First-principles data

crystal & symmetry & system & theory & remark & result \\
\hline
the gas-phase dissociative ionization e⁻ + AuCl(NH3) → Au(NH3) + Cl⁺ + 2 e⁻ & - & - & B2GP-PLYP-D3(BJ)//ωB97X-D3(BJ) & not checked against measurements & thermochemical reaction threshold ΔE(0 K) 17.23 eV \\
the gas-phase dissociation BHFCl → BFCl + H & - & - & ωB97M-V//ωB97X-D3(BJ) & not checked against measurements & BDE at 0 K 4.57 eV \\
H/Si(110) at a coverage of one H on every top-layer Si atom & - & etch step (*Si)(*SiH)2SiF + HF(g) + HF(g) → (*Si)(*SiH)SiF2 + *SiH2 + HF(g) (HF breaking the Si-Si chain bond, with a second HF as the proton's relay), 1.25 nm² supercell & HSE06-D3(BJ)//r²SCAN+rVV10 & not checked against measurements & E$_{coads}$ (both molecules before reaction, negative when bound) -0.66 eV; reaction energy from separated reactants to separated products -0.24 eV; energy of reaction from infinitely separated reactants to surface-bound products prior to desorption -0.49 eV; desorption energy E$_{des}$ of the volatile product 0.25 eV \\
initially bare Si0.5Ge0.5(100), with buckled dimers (p(2×2)), after adsorbing 4.9 HF per nm² & - & 1.23 nm² cell & r²SCAN+rVV10 & a rebuilt layer, which a real surface needn't reach; one random arrangement of the alloy; this method missed its lab check on level shifts & surface-modification-induced change in vacuum level relative to the electrostatic potential at the slab center 0.41 eV \\
free-standing (100) slab of nonpolar orthorhombic (Pbcn) Hf$_{0.5}$Zr$_{0.5}$O$_2$ with 6 cation layers & - & indices for lattice parameters 4.9, 5.7 and 5.2 Å, cation planes alternately Hf and Zr, ε$_{biaxial}$ = -1.5%, pristine surfaces & r²SCAN+rVV10 & not checked against measurements; it may have no barrier to the lower form; only metastable & ECN of cation layer 1 from the higher-vacuum-level face 4.5; ECN of cation layer 2 from the higher-vacuum-level face 5.5; ECN of cation layer 3 from the higher-vacuum-level face 5.7; ECN of cation layer 4 from the higher-vacuum-level face 5.8; ECN of cation layer 5 from the higher-vacuum-level face 6.3; ECN of cation layer 6 from the higher-vacuum-level face 4.7 \\
NbIr & P4/mmm & r2SCAN structure & DFT-PBEsol & the lattice has imaginary phonons at 295 K in one or more functionals & specific Sharvin conductance, (001) plane 1.13 ×10¹⁵ S/m²; specific Sharvin conductance, (100) plane 1.21 ×10¹⁵ S/m²; specific Sharvin conductance, (110) plane 1.34 ×10¹⁵ S/m²; specific Sharvin conductance, (101) plane 1.29 ×10¹⁵ S/m²; specific Sharvin conductance, (111) plane 1.34 ×10¹⁵ S/m² \\
amorphous Al$_2$O$_3$ surface bearing 7.2 OH groups per nm² & - & reaction MoCl5 → MoCl4* + Cl* at a full inhibitor layer of butylphosphonic acid (bound by BuPO3H2 + OH* → PC4H10O3* + H2O; 5.4 per nm²), less one molecule per cell,, 1.11 nm² surface unit cell & r²SCAN+rVV10 & not checked against measurements; an unconfirmed saddle; one patch of a glass that a learned potential made; the reference layer relaxed to a lower form; the slab has a lower form & apparent barrier (transition state vs. separated reactants) 0.56 eV; activation energy from the adsorbed state 2.07 eV; ΔE$_{TS}$ = E$_{TS}$(with inhibitor) − E$_{TS}$(without inhibitor), best site on each surface 2.32 eV \\
Ta substituting for Si at the (112)[1-10] symmetric tilt grain boundary in C11b MoSi2 & - & most stable site, one solute atom per 0.82 nm² & DFT (r2SCAN) & - & d$_{min}$(Ta-Si) at the Ta solute 2.60 Å; d$_{min}$(Ta-Mo) at the Ta solute 2.76 Å; Q$_{Bader}$(Ta solute) 1.09 e; Ta solute Voronoi volume 17.6 Å³ \\
InGaZnO$_4$ & P2/m & hafnium-on-indium substitution, row-ordered Ga/Zn, charge state +1, at the In site coordinated by 6 O (2.17–2.23 Å) & DFT (r2SCAN) & such values missed their lab check, which had only other elements & initial-state Zn 2p core-level binding-energy shift relative to the perfect crystal, averaged over 2 atoms 3.3 Å from the defect center 0.34 eV; Ga 2p XPS binding energy shift from the pristine host (initial-state approximation, one atom 3.3 Å away from the defect center) 0.33 eV; initial-state In 3d core-level binding-energy shift relative to the perfect crystal, averaged over 2 atoms 3.3 Å from the defect center 0.30 eV; initial-state In 3d core-level binding-energy shift relative to the perfect crystal, averaged over 3 atoms 3.4 Å from the defect center 0.27 eV; Ga 2p XPS binding energy shift from the pristine host (initial-state approximation, one atom 5.3 Å away from the defect center) 0.56 eV \\
an O vacancy near the interface of amorphous HfO2 on amorphous InGaZn4O7 & - & 0.6 Å into the amorphous InGaZn4O7 from interface 1, total charge 0, reaction: the O vacancy + H2 → 2 H on its cations & DFT (r2SCAN) & one path at one site in one model; the H2 is bound to the site; the reactants have a lower arrangement; not checked against measurements & forward reaction barrier 0.03 eV \\
Mo$_5$Si$_3$ & I4/mcm & molybdenum self-interstitial & DFT (r2SCAN) & not checked against measurements; its lowest form is Mo on Si's site plus Si interstitial & E$_f$,eff (300 °C, stoichiometric composition) 5.60 eV; binding energy of the complex for Mo on Si's site and Si interstitial (energy cost of separating the pair) 0.48 eV \\
BF$_3$ adsorbed on the Ru(0001)(2×2)-O surface with O in hcp hollows at 1/4 ML & - & non-dissociative adsorption, θ = 0.99 nm⁻² & rev-vdW-DF2 & - & shortest B(adsorbate)-O(surface) bond length 1.56 Å \\
beta-Ga$_2$O$_3$ & C2/m & arsenic-on-oxygen substitution, 3-coordinated O site shared by two Ga tetrahedra, net charge -1, arsenic shifted off the lattice site, phonon–carrier scattering omitted, N$_{defect}$ = 1×10^20 cm^-3 & HSE06 (partly with r²SCAN force constants) + T-matrix and Boltzmann transport & the same calculation in r2SCAN missed its lab check on dopants that give free carriers; the longest shear waves are probably too slow & mean rate of pure mass-difference scattering of phonons by defects at 1 THz 0.057 ns⁻¹ \\
V_O with added Cl near the a-SiO$_2$/a-InGaZnO$_4$ interface (model 2) & - & 5.7 Å into the a-SiO$_2$ from interface 1 & hybrid DFT (HSE06) & one site in one model; one charge is only metastable; this method missed its lab check & E(+1/0) − E$_V$, with E$_V$ of amorphous InGaZnO$_4$ 3.75 eV \\
an adlayer of NH on Ir(211) & - & 1.09 nm² cell & rev-vdW-DF2 & - & work function at an adsorbate density of 7.3 nm⁻² 3.69 eV; adsorbate Bader charge, averaged over the adlayer, at 7.3 adsorbates/nm² -0.55 e; work function at an adsorbate density of 9.1 nm⁻² 3.67 eV; adsorbate Bader charge, averaged over the adlayer, at 9.1 adsorbates/nm² -0.55 e; work function at an adsorbate density of 11.0 nm⁻² 3.64 eV; adsorbate Bader charge, averaged over the adlayer, at 11.0 adsorbates/nm² -0.54 e \\
pristine monoclinic HfO$_2$(-111) & - & one impact of a neutral 25 eV Cl atom, incident along the normal, aimed at a point 0.1 Å from the highest Hf atom, on a line that passes 1.69 Å from O at the top and 0.10 Å from Hf 0.9 Å below the top, slab at 0 K & r²SCAN+rVV10 on r²SCAN geometries & not checked against measurements; one trajectory, not a mean; too near zero to tell its sign & residual energy change ΔE (relaxed slab and departed species at rest minus unperturbed slab and free projectile) 0.14 eV \\
pristine NiAl(110) & - & surface Al atom (bonded to 6 Ni and 3 Al, and to N of the adsorbate; 0.1 Å above the adsorbate-free surface's top heavy atom) beside intact adsorbed benzotriazole, coverage = 1.08/nm2 & PBEsol ΔSCF on r²SCAN+rVV10 geometries & its lab check passed, but had no case like this & Al 2p3/2 relative binding energy (substrate line set to zero) 0.38 eV \\
the gas-phase dissociative ionization e⁻ + CdBr → Cd + Br⁺ + 2 e⁻ & - & - & ωB97M-V//ωB97X-D3(BJ) & not checked against measurements & thermochemical reaction threshold ΔE(0 K) 13.20 eV \\
SiBr2I adsorbed on Si-terminated C54-TiSi2(111) & - & - & rev-vdW-DF2 & - & total net Bader charge summed over the adsorbate atoms -0.50 e; adsorption-induced work function change at a coverage of one adsorbate per 1.36 nm² 0.49 eV; highest-frequency harmonic mode of the adsorbate 364 1/cm \\
β-Si$_3$N$_4$(0001) passivated by 6.0 NH$_2$ and 6.0 NH per nm² & - & etch step (*N)SiF3 + PF5(g) → *N(PF4) + SiF4(g) (PF5 breaking the last Si-N back bond; once the site has reacted with 2 HF; the site also has a dative bond), surface unit cell of 1.50 nm² & RPBE//r²SCAN+rVV10 & r2SCAN+rVV10 missed its lab check on barriers; a higher saddle may lie on the way; other bonds change too; the by-product is still bonded; the reference surface relaxed to a lower form & barrier for the reverse step, starting from the adsorbed products 1.38 eV \\
AlH(CH$_3$)$_2$F* dissociation to Al(CH$_3$)$_2$F* + H* on the IrAl(110) surface exposing both Al and Ir & - & - & optB88-vdW//rev-vdW-DF2 & the same calculation in rev-vdW-DF2 missed its lab check; a bond is so stretched that an adsorbate may be little more than its pieces & activation barrier relative to the adsorbed reactant 0.15 eV \\
amorphous SiO$_2$ network averaging 1/6 OH group per Si atom (model stoichiometry Si$_{36}$O$_{75}$H$_6$) & - & reaction Si-O + HF → Si-F + H-O of one molecule with one Si-O bond, lowest obtained in a survey of bonds of the same type & rev-vdW-DF2 on r²SCAN+rVV10 geometries & the same calculation in r2SCAN+rVV10 missed its lab check on reaction energies; the glass is a bond-switching model & energy of the product minus that of the free molecule plus the empty glass -0.81 eV \\
SiF$_2$ adsorption on Si-terminated MnP-type RhSi(011), axes ordered b < a < c & - & - & RPBE//rev-vdW-DF2 & the same calculation in rev-vdW-DF2 missed its lab check on binding energies & harmonic Gibbs free energy of adsorption at 10 Pa and 200 °C -0.63 eV; harmonic Gibbs free energy of adsorption at 10 Pa and 300 °C -0.37 eV; harmonic Gibbs free energy of adsorption at 10 Pa and 400 °C -0.12 eV \\
solid Pt(C10H5F7NO)2 (C10H5F7NO has SMILES [O-]C(=Cc1ccccn1)C(F)(F)C(F)(F)C(F)(F)F) & - & molecular solid, space group: P21/c, formula units per primitive cell: 2, packing: hypothetical, from the Pd analog & rev-vdW-DF2 & - & calculated density 2.381 g/cc; lattice constant along the unique axis 5.846 Å \\
wurtzite AlN & P6$_3$mc & oxygen-on-nitrogen substitution next to an interstitial hydrogen atom, charge 0, Cs symmetry, atom: the defect's O, with 4 Al and 1 H as neighbours & DFT (r2SCAN) & - & largest eigenvalue of the on-site force-constant matrix (all other atoms held fixed) 17.7 eV/Å²; self-force constant along the middle principal axis with the rest of the lattice frozen 16.1 eV/Å²; smallest eigenvalue of the on-site force-constant matrix with all other atoms held fixed 8.59 eV/Å² \\
free-standing rutile (P42/mnm) TiO$_2$(110) slab with 8 cation layers & - & no adsorbates & one-shot HSE06 on r²SCAN+rVV10 orbitals and geometries & not checked against measurements; the k-mesh can miss a band edge & ionisation energy I (mean of top and bottom faces) 8.27 eV \\
amorphous In-Zn oxide (In:Zn = 5:1) & - & O atom (bonded to 4 In at 2.07 to 2.20 Å), defect-free, quenched sample 1 & LAK on r²SCAN geometries & such values missed their lab check; a learned potential made the glass & ¹⁷O quadrupole coupling constant (C_Q) -2.79 MHz \\
the CsCl-type RhAl(110) / 8 N atoms per nm² / CsCl-type RhAl(110) junction & - & listed from the bottom up, close-packed rows parallel & PBEsol + Landauer transport & the same calculation in r2SCAN missed its lab check on sharp joins of pure metals; an idealized interface & RA 3.21 fΩ m²; average probability of electron reflection 57.5 %; G/A (Landauer) 0.1790 ×10¹⁵ S/m² \\
P + Ta system (two neutral atoms in free space) & - & lowest state found, referenced to the free atoms & scalar-relativistic PBE0 & not checked against measurements & interatomic potential at 0.25 Å 10184.4 eV; interatomic potential at 0.3 Å 6469.9 eV; interatomic potential at 0.35 Å 4324.8 eV; interatomic potential at 0.4 Å 3003.3 eV; interatomic potential at 0.45 Å 2133.6 eV; interatomic potential at 0.5 Å 1534.2 eV \\
interstitial H in amorphous In-Ga-Zn oxide (In:Ga:Zn = 1:4:1) & - & 31 sampled sites that can trap electrons, Fermi level at the conduction band minimum & HSE06 (relaxed in HSE06) & a learned potential made the glass & sites stable in the +1 charge state, as a share of all sites 94 %; sites stable in the -1 charge state, as a share of all sites 6 % \\
the gas-phase dissociative ionization e⁻ + IO → O⁺ + I + 2 e⁻ & - & - & PBE0-D3(BJ)//ωB97X-D3(BJ) & not checked against measurements & thermochemical reaction threshold ΔE(0 K) 16.12 eV \\
reaction of HF with GeH(GeH$_3$)(SiH$_3$)–SiH$_3$ (model compound for SiGe) that cleaves the Ge–Si linkage in aqueous solution & - & direct reaction in 1 M etchant without forming an adduct, 3 extra explicit solvent waters & ωB97M-V/SMD//B3LYP-D4 & this method missed its lab check & Gibbs free energy of the reactant complex relative to the separated reactants at 25 °C 29.7 kJ mol⁻¹; transition-state free energy at 25 °C for germanium–fluorine bond formation, germanium–silicon bond cleavage and 3 hydrogen transfers, referenced to infinitely separated reactants 178.9 kJ mol⁻¹; ΔG of the product complex vs. separated reactants (25 °C) 28.0 kJ mol⁻¹ \\